A (001) film of SrPd4Bi2 (about 11 Å thick (on the ordered crystal's own axes), with As for the outermost Bi) was studied in r2SCAN meta-GGA, where its work function φ equals 3.77 eV.
The (11$\bar{2}$0) surface plane of Ca-Hg compound CaHg$_{2}$ [P6/mmm, hexagonal] (9.8 Å thin film) was studied in GGA-PBEsol, where its work function φ equals 3.87 eV.
The (11$\bar{2}$0) surface plane of Ba-Pd-Ga compound BaPd$_{2}$Ga [R$\bar{3}$m, rhombohedral] (8.8 Å thin film) was studied in r2SCAN meta-GGA, where its work function φ equals 3.09 eV.
Within r2SCAN meta-GGA, the (110) surface plane of Sc-Au-Ag compound ScAuAg [I4mm, tetragonal] (12.4 Å thin film) is found to have a work function φ of 4.16 eV.
Within r2SCAN meta-GGA, the (10$\bar{1}$0) surface plane of potassium strontium antimonide (KSrSb) [P6$_{3}$/mmc, hexagonal] (5.0 Å thin film) is found to have a work function φ of 3.30 eV.
Within v2-sregTM, the (11$\bar{2}$0) surface plane of tantalum tungsten carbide (Ta$_{3}$WC$_{3}$) [R3m, rhombohedral] (6.1 Å thin film) is found to have a work function φ of 4.18 eV.
Within GGA-PBEsol, the (001) surface plane of Pt-Cu compound Pt$_{2}$Cu [Cmcm, orthorhombic] (5.8 Å thin film) is found to have a work function φ of 5.52 eV.
Within BEEF-vdW, the (110) surface plane of Fe-Zn-Ga compound Fe$_{4}$ZnGa [C2/m, monoclinic] (3.5 Å thin film) is found to have a work function φ of 4.07 eV.
The (101) surface plane of Zr-Ti-Zn compound Zr$_{2}$TiZn$_{3}$ [P4/mmm, tetragonal] (6.1 Å thin film) was studied in DFT-LDA, where its work function φ equals 4.04 eV.
The (11-20) surface of Sc2Ir3Zn [P-3m1] (13.3 Å film) was studied in HSE06 hybrid DFT, where its work function φ equals 4.29 eV.
Within TM, the P1 Sc3 Te1(010) surface [P2$_{1}$/m, monoclinic] (7.8 Å thin film) is found to have a work function φ of 3.50 eV.
The (110) surface plane of vanadium iridium telluride (V$_{2}$IrTe$_{6}$) [C2/m, monoclinic] (7.7 Å thin film) was studied in HSE06 hybrid DFT, where its work function φ equals 5.29 eV.
A (11$\bar{2}$0)-oriented film of gold tin arsenide (AuSnAs) (thickness ≈ 8 Å, indices referred to the ordered cell) was studied in HLE17, where its work function φ equals 5.30 eV.
The (111) surface of Ti3In [Pm-3m] (9.5 Å film) was studied in HSE03, where its work function φ equals 4.34 eV.
The (010) surface of Y6As5Bi [C2/m] (18.6 Å film) was studied in optB88-vdW, where its work function φ equals 3.89 eV.
Within GGA-PBEsol, the (110) surface of Ru2GeSi [Fm-3m] (8.4 Å film) is found to have a work function φ of 4.92 eV.